transition-state theory on rev-vdW-DF2//r²SCAN+rVV10 gives the reaction Ru(tmm)(CO)3 → Ru(tmm)(CO)2* + CO (Ru(tmm)(CO)3 = tricarbonyl(trimethylenemethane)ruthenium) at a full inhibitor layer of (dimethylamino)trimethylsilane (bound by SiMe3(NMe2) + H* → SiC3H9* + C2H7N; 2.8 per nm²), less one molecule per cell, on ZnO(0001) (wurtzite, hydroxylated, bridging OH 5.6/nm²) (cell footprint 1.44 nm², gas pressure set to 10 Pa) (remark: not checked against measurements; from a constrained structure, not a true saddle; the polar slab has an unscreened field; with estimated vibrations) a common logarithm of the forward reaction rate coefficient (per second, from the adsorbed state) at 250 °C of -4.6.
transition-state theory on r²SCAN+rVV10 predicts that the reaction MoCl5 → MoCl4* + Cl* at a full inhibitor layer of 3-hexyne (bound by hexyne → C6H9* + ½ H2; 3.2 per nm²) on bare c-TaN(100) (distorted) (cell footprint 1.54 nm², gas pressure set to 10 Pa) (remark: not checked against measurements; each molecule is taken to wait as the bound ion; from a constrained structure, not a true saddle; the adsorbed precursor is ionized, so this holds only at about one per cell; the ideal slab's distortion is peculiar to this cell; the inhibitors move aside, over an unknown barrier; the product can fall back, so it assumes a further step that takes 1 s; the top may be a constrained point on the way into the layer; with estimated vibrations) has a log10 of the net rate per site in s⁻¹ at 250 °C, ignoring competing reactions of -14.6, a log10 of the net rate per site in s⁻¹ at 400 °C, ignoring competing reactions of -12.4 and a log10 of the net rate per site in s⁻¹ at 550 °C, ignoring competing reactions of -12.9.
transition-state theory on rev-vdW-DF2//r²SCAN+rVV10 gives the reaction [C6H5N]H* + TiBr4 → [C6H5N]TiBr3* + HBr at a full inhibitor layer of aniline (bound by aniline → C6H6N* + ½ H2; 4.5 per nm²), less one molecule per cell, on TiN(100) (clean surface) (cell footprint 1.78 nm², gas pressure set to 10 Pa) (remark: not checked against measurements; from a constrained structure, not a true saddle; the top may be a constrained point on the way into the layer; with estimated vibrations) an Arrhenius activation energy for reaction from the adsorbed state (400 °C) of 0.72 eV, a common logarithm of the forward reaction rate coefficient (per second, from the adsorbed state) at 400 °C of 6.8 and a log10 of the fraction of impinging molecules that react at 400 °C of -7.0.
transition-state theory on rev-vdW-DF2//r²SCAN+rVV10 gives the reaction RuCp2 → Ru(C5H5)* + C5H5* (RuCp2 = bis(cyclopentadienyl)ruthenium) on bare amorphous HfO2 substrate (cell footprint 1.19 nm², gas pressure set to 10 Pa) (remark: this method missed its lab check on sticking probabilities; an approximate top, which may be no true saddle; one patch of a glass that a learned potential made; the product can fall back, so it assumes a further step that takes 1 s) a log10 of the net rate per site in s⁻¹ at 150 °C, ignoring competing reactions of -11.3, a log10 of the net rate per site in s⁻¹ at 250 °C, ignoring competing reactions of -9.9, a log10 of the net rate per site in s⁻¹ at 350 °C, ignoring competing reactions of -10.3 and a log10 of the net rate per site in s⁻¹ at 450 °C, ignoring competing reactions of -10.7.
optB88-vdW//r²SCAN+rVV10 predicts that methoxo(methyl)bis(methylcyclopentadienyl)hafnium adsorbed on NH2/H-terminated Si(100)-(2×1) (one of each per dimer, all NH2 on the same side of the dimer row) (lateral cell area: 1.18 nm²) (remark: not checked against measurements; crowded by its periodic images) has an adsorption energy for molecular (undissociated) adsorption, negative if favorable of -1.02 eV.
r²SCAN+rVV10 gives the reaction Ru(EtCp)2 → C14H17Ru* + H* (by C-H scission; Ru(EtCp)2 = bis(ethylcyclopentadienyl)ruthenium) at a full inhibitor layer of bis(dimethylamino)dimethylsilane (bound by SiMe2(NMe2)2 + H* → SiC4H12N* + C2H7N; 1.9 per nm²), less one molecule per cell, on model Ru native oxide: disordered RuO2 overlayer on Ru(0001), 3.8 OH per nm² (lateral cell area: 1.57 nm²) (remark: an unconfirmed saddle; one patch of a glass that a learned potential made) a Bader charge on the reacting Ru atom in the transition state of 1.24 e, a Bader charge on the reacting O atom in the transition state of -0.94 e, a Bader charge on the reacting C atom in the transition state of -0.36 e and a Bader charge on the reacting H atom in the transition state of 0.46 e.
transition-state theory on r²SCAN+rVV10 predicts that the reaction RuCp2 → Ru(C5H5)* + C5H5* (opening one of the surface's Si-O bonds; RuCp2 = bis(cyclopentadienyl)ruthenium) on dried amorphous SiO2 surface exposing strained Si sites (free OH density 1.4 nm⁻²) (cell footprint 1.45 nm², gas pressure set to 10 Pa) (remark: this method missed its lab check on sticking probabilities; an unconfirmed saddle; one patch of a glass that a learned potential made; the slab has a lower form; with estimated vibrations) has an Arrhenius activation energy for reaction from the adsorbed state (250 °C) of 1.01 eV, a log10 of the pre-exponential factor for the reaction from the adsorbed state in s⁻¹ at 250 °C of 12.1, a common logarithm of the forward reaction rate coefficient (per second, from the adsorbed state) at 250 °C of 2.4, a log10(k_−1/s⁻¹) for the reverse step at 250 °C of 9.9 and a base-10 logarithm of the per-site forward rate in s⁻¹ at 250 °C, assuming no reverse reaction of -2.7.
transition-state theory on rev-vdW-DF2//r²SCAN+rVV10 gives HfCl4 adsorbed on a full inhibitor layer of 1-hexene (bound by BuCHCH2 → C6H11* + ½ H2; 2.7 per nm²) on clean Cu(111) surface (lateral cell area: 1.48 nm²) (remark: not checked against measurements; with estimated vibrations) an Arrhenius activation energy of molecular desorption at 250 °C of 0.40 eV, a log10 of the first-order rate constant for molecular desorption in s⁻¹ at 150 °C of 11.6 and a log10 of the first-order rate constant for molecular desorption in s⁻¹ at 250 °C of 12.6.